Calculated properties

| crystal | space group | case | theory | remark | result |
|---|---|---|---|---|---|
| La₃Pt₄Zn₄ | Immm | r2SCAN-relaxed structure, a < b < c | hybrid DFT (HSE06) | - | ⟨vF⟩ 5.72 ×10⁵ m/s |
| phosphosilicate glass with one P to eight Si (modelled as Si32P4O74) | - | reaction Si-O + HCl → Si-Cl + H-O of one molecule with one Si-O bond, mean over 3 typical bonds | rev-vdW-DF2 on r2SCAN+rVV10 geometries | barely checked against measurements; the glass is a bond-switching model; probably about 0.2 eV too low, to judge by coupled cluster on molecules; at some sites a higher saddle may lie on the way | E(TS) − E(free molecule) − E(empty glass) 1.69 eV; reaction barrier measured from the molecule's most stable state beside the bond 1.83 eV |